DFT results

With r2SCAN+rVV10+SOC, we obtain for Ta adatom on a freestanding 2H-WSe2 monolayer (remark: the same atoms are lower as another defect; such values missed their lab check) a transition level ε(+/0) measured from the VBM of 0.49 eV, a transition level ε(+/0) measured down from the CBM of 0.93 eV, a vacuum-referenced (+1/0) charge transition level of -4.60 eV, a transition level ε(0/-) measured from the VBM of 1.25 eV, a transition level ε(0/-) measured down from the CBM of 0.16 eV and a vacuum-referenced (0/-1) charge transition level of -3.84 eV.
Calculations on the elementary step Ta(NH3)Cl2* → Ta(NH2)Cl2* + H* on the N-terminated (10-11) surface of ε-phase TaN with optB88-vdW//rev-vdW-DF2 (remark: the same calculation in rev-vdW-DF2 missed its lab check) yield an activation barrier relative to the adsorbed reactant of 0.74 eV.
Calculations on an isolated pair of neutral Li and Xe atoms (lowest electronic state found, head-on collision, by centre-of-mass energy) with scalar-relativistic Hartree-Fock (remark: not checked against measurements) yield an internuclear separation at closest approach for E = 1000 eV of 0.3432 Å and an internuclear separation at closest approach for E = 3000 eV of 0.2081 Å.
Calculations on InGaZnO4 (space group R3m) doped with 1.4×10²¹ cm⁻³ Si on 11.1% of the In sites (layered Ga/Zn ordering, periodically repeated neutral impurities, r2SCAN lattice of the pure host crystal, spin-orbit coupling not included) with HSE06 on r2SCAN geometries (remark: not checked against measurements) yield a Fermi level relative to the conduction band minimum in the rigid-band model of the undoped host with the same number of electrons of 1.329 eV and a rigid-band density of states at the Fermi level of the undoped host at the same electron concentration of 2e+21 per eV per cm³.